DFT results

Pt on free-standing 1L h-BN with a single-ring hexavacancy was studied in r2SCAN+rVV10 (remark: not checked against measurements; the atom falls into the opening, which then holds it; leaving the opening costs more), where its barrier to pass through the sheet from where it lands equals 0.00 eV.
the gas-phase dissociation AlCl3(AsH3)⁺ (in loosely held pieces) → AlCl2(AsH3)⁺ + Cl was studied in ωB97M-V//ωB97X-D3(BJ) (remark: not checked against measurements; DFT may falsely share the charge between the ion's pieces), where its dissociation energy at 0 K equals 1.75 eV.
the reaction Ni(acac)2(g) + SiH2Cl2(g) → NiSi(s) + 3 C2H2(g) + 4 CO(g) + 4 H2(g) + 2 HCl(g) (acac: acetylacetonate) was studied in optB88-vdW//rev-vdW-DF2 (remark: this method missed its lab check, putting depositions too far uphill), where its electronic reaction energy equals 13.64 eV, its reaction free energy with each gas at 1 bar (200 °C) equals 4.60 eV, its reaction free energy with each gas at 1 bar (300 °C) equals 3.01 eV and its reaction free energy with each gas at 1 bar (400 °C) equals 1.42 eV.
Within binary-encounter-Bethe (BEB) theory on Hartree-Fock orbitals with an ωB97M-V threshold, gaseous CBr3I (name: tribromoiodomethane) (remark: not checked against measurements) is found to have an electron-impact ionization rate coefficient (Maxwellian electrons, kT = 2 eV) of 7.1e-16 m³/s, an electron-impact ionization rate coefficient (Maxwellian electrons, kT = 3 eV) of 5.4e-15 m³/s, an electron-impact ionization rate coefficient (Maxwellian electrons, kT = 5 eV) of 3.2e-14 m³/s and an electron-impact ionization rate coefficient (Maxwellian electrons, kT = 10 eV) of 1.5e-13 m³/s.
A Si dangling bond (backed by two Si and one Ge, a model of the Pb1 centre) near the interface of SiO₂/Si₀.₇₅Ge₀.₂₅(001) interface with the Si₀.₇₅Ge₀.₂₅ strained to Si (1.0 Å into the Si0.75Ge0.25 from interface 1, total charge 0, reaction: Si-H + H2O → Si-OH + H2) was studied in r2SCAN + harmonic transition-state theory (remark: one path at one site in one model; only H's modes are counted; no tunnelling; not checked against measurements), where its kinetic isotope effect on the forward rate, hydrogen over deuterium (at 125 °C) equals 4.1 and its kinetic isotope effect on the forward rate, hydrogen over deuterium (at 400 °C) equals 2.6.
Within rev-vdW-DF2, Zr in place of one Mo atom in the top plane of the Mo(110) surface is found to have a height of Zr above the clean surface's top atoms of 0.34 Å, a displacement of Zr from the lattice site of 0.34 Å, a distance from Zr to the nearest Mo of 2.83 Å, a Bader charge of Zr of 0.95 e and a largest displacement of a host atom of 0.09 Å.
Within r2SCAN, the Bᵢ defect in RhSi in No. 62 (a further low-energy site, B surrounded by 3 Rh and 4 Si, offset 1.66 Å from the closest undisplaced Rh position) is found to have a vibrational energy ħω of B in the fixed host (lowest of three modes) of 40 meV, a vibrational energy ħω of B in the fixed host (middle of three modes) of 74 meV and a vibrational energy ħω of B in the fixed host (highest of three modes) of 100 meV.
gaseous GaH3(NH2Me) was studied in PBE0-D3(BJ), where its Ga-H distance (centre to ligand) equals 1.568 Å, its Ga-N distance (centre to ligand) equals 2.131 Å, its intrinsic atomic orbital charge on the central Ga equals 0.28 e and its Bader charge on the central Ga equals 1.20 e.
Within PBEsol ΔSCF on r2SCAN+rVV10 geometries, a Cl atom (bonded to Hf; one of 2 alike) of intact adsorbed HfCl4 on bare Si(100), with buckled dimers (p(2×2)) (coverage 0.85 per nm²) (remark: its lab check passed, but had no case like this; at best metastable, as a reacted form is lower; less sure, as electrons probably drifted into a level that the hole pulls down) is found to have a core-level Cl 2p3/2 binding energy (from the vacuum level of the adsorbate-free surface, calibrated to one measured line) of 203.79 eV.
gaseous InCl2(AsH3)⁻ (singlet, anion of: (arsine)dichloroindium) was studied in ωB97X-D3(BJ), where its Hirshfeld charge on the In atom equals 0.03 e, its least positive Hirshfeld charge on one Cl atom equals -0.49 e, its most positive Hirshfeld charge on one Cl atom equals -0.48 e and its Hirshfeld charge on the arsine ligand equals -0.06 e.
an adsorbed indium cluster of 5 atoms on clean TiN(100) (without surface reaction) was studied in r2SCAN+rVV10 (remark: this method missed its lab check; a larger cell may hold a lower, longer shape), where its energy of the heaped or upright form less the flat-lying form equals 0.33 eV.
a (111) slab in vacuum with 5 cation layers cleaved from bulk cubic HfO₂ (space group P4̄3m) (at -4.5% biaxial strain, bare, held to its symmetry) was studied in r2SCAN+rVV10 (remark: this method missed its lab check; keeps its phase only while its symmetry is held), where its change from the bulk in the spacing between cation layers 1 and 2 (counted from the polarization's positive face) equals -2.9 %, its change from the bulk in the spacing between cation layers 2 and 3 (counted from the polarization's positive face) equals -0.7 %, its change from the bulk in the spacing between cation layers 3 and 4 (counted from the polarization's positive face) equals -0.6 % and its change from the bulk in the spacing between cation layers 4 and 5 (counted from the polarization's positive face) equals -0.9 %.
Within LAK on r2SCAN geometries, a Ga atom (bonded to 6 O at 1.92 to 2.14 Å) in amorphous InGaZnO4 (defect-free, quenched sample 5) (remark: such values missed their lab check; a learned potential made the glass) is found to have a quadrupole coupling C_Q of ⁷¹Ga of -8.8 MHz.
Within r2SCAN+rVV10, Al(NMe2)3 adsorbed on Si0.5Ge0.5(100)-(2×1), with one H on each dimer atom (undissociated, 0.82 molecules/nm²) (remark: one random arrangement of the alloy; at best metastable, as a reacted form is lower in r2SCAN+rVV10) is found to have a deformation energy of the surface of 0.02 eV, a deformation energy of the adsorbate of 0.06 eV, an interaction energy of the deformed adsorbate and surface of -0.71 eV and a nonlocal dispersion term of the adsorption energy of -0.49 eV.
Within HSE06 on r2SCAN geometries, an In atom (bonded to 6 O; 3.23 Å from the defect) at interstitial H (charge -1; as H on metal; nearest metals Zn at 1.8 Å, In at 1.8 Å, Ga at 2.5 Å, Ga at 3.1 Å and In at 3.2 Å) in amorphous multicomponent oxide with In, Ga and Zn cations in a mole ratio of 2:2:1 (remark: such values missed their lab check, which had only other elements; a learned potential made the glass; usually not the lowest form at this charge) is found to have a quadrupole coupling C_Q of ¹¹⁵In of -397 MHz.
Within r2SCAN+rVV10//rev-vdW-DF2, the decomposition of surface-bound CH₂NH to surface-bound CH₂N and hydrogen adatom on Ru(101̄1) (remark: the same calculation in rev-vdW-DF2 missed its lab check) is found to have an activation barrier from the adsorbed reactant of 1.15 eV and an energy of the transition state relative to the gas-phase reactant of -1.55 eV.
Within rev-vdW-DF2, Al(C₂H₅)₂F on Al/Ir-terminated IrAl(110) is found to have a Al-F bond length within the adsorbate of 1.83 Å.
Within r2SCAN+rVV10, an adsorbed copper cluster of 6 atoms on clean TaC(100) (lowest in energy among the flat-lying isomers) is found to have a shortest Cu-Cu distance within the cluster of 2.38 Å, a shortest distance to a surface C atom of 1.94 Å, a net Bader charge on the cluster of -0.04 e, a net Hirshfeld spin moment on the cluster of 0.0 μB and an adhesion energy against the free cluster frozen in this shape (positive if bound) of 10.72 eV.
Within HSE06, Al₂Pd in No. 225 (remark: not checked against measurements) is found to have a Fermi surface area summed over both spins of 39.2 Å⁻², a mean Fermi velocity of 13.1 ×10⁵ m/s and a density of states at the Fermi level of 0.329 states/(eV atom).
the gas-phase ion-pair formation e⁻ + CF3CH2CH3 → CF3⁻ + C2H5⁺ + e⁻ (parent molecule: 1,1,1-trifluoropropane) was studied in ωB97M-V//ωB97X-D3(BJ) (remark: not checked against measurements), where its thermochemical threshold energy at 0 K equals 10.53 eV.
Within r2SCAN+rVV10 with PBEsol's Born charges and ε∞, Mg-substituted perovskite BaTiO₃ (1 Mg on Ba sites per 8 formula units) (sp. gr. P4mm, zero-stress lattice held fixed, one domain at 0 K, pseudocubic a, b, c from shortest to longest) (remark: this method missed its lab check; the cell is polar, so this may be a frozen ferroelectric's response) is found to have a permittivity between fields of ±1 MV/cm (along b) of 116, a polarization induced by 1 MV/cm (along b) of 10.18 μC/cm² and an energy density stored at 1 MV/cm (along b) of 4.36 J/cm³.
W on Ta's site at the top of the slip by 1/2[1-11] on (110) in Ta in Im-3m was studied in PBEsol on r2SCAN geometries (remark: not checked against measurements), where its segregation energy (on the site nearest the fault plane, negative if bound) equals 0.212 eV and its segregation energy (on the lowest site near the fault, negative if bound) equals -0.002 eV.
A Zn atom (neighbours O at 1.91, 1.94, 1.97 and 2.07 Å; nearest metal Zn at 2.81 Å; 4.31 Å from the defect) at an O vacancy (charge +1; the missing O was bonded to 2 Ga and 1 Zn; nearest metals Ga at 1.7 Å, Zn at 2.9 Å, Ga at 3.0 Å, Ga at 3.1 Å and Ga at 3.3 Å) in amorphous multicomponent oxide with In, Ga and Zn cations in a mole ratio of 1:3:2 was studied in LAK on r2SCAN geometries (remark: not checked against measurements; a learned potential made the glass; the isotropic part lacks core polarization; this form is never the stable one in HSE06), where its isotropic ⁶⁷Zn hyperfine coupling equals 10.2 MHz, its principal ⁶⁷Zn hyperfine value (smallest in size) equals 9.4 MHz, its principal ⁶⁷Zn hyperfine value (middle in size) equals 9.8 MHz and its principal ⁶⁷Zn hyperfine value (largest in size) equals 11.3 MHz.
Within r2SCAN+rVV10, Ge-substituted h-BN monolayer with an adjacent V_N, Ge on the B sublattice, free-standing (remark: a lower bound, as the guest's own compounds aren't counted; not checked against measurements) is found to have a formation energy when neutral (B-rich, with Ge from diamond-structure Ge) of 5.73 eV and a formation energy when neutral (N-rich, with Ge from diamond-structure Ge) of 5.73 eV.